a-InGaZnO₄ (cooling rate 270 K/ps), O atom (bonded to 3 In and 1 Ga; 2.82 Å from the defect) at an O vacancy (charge +2; the missing O was bonded to 1 In and 2 Zn; nearest metals Zn at 1.9 Å, Zn at 2.3 Å, In at 2.4 Å, Zn at 3.3 Å and In at 3.3 Å) by LAK on r2SCAN geometries (remark: such values missed their lab check; a learned potential made the glass) => ¹⁷O QCC (C_Q) -2.57 MHz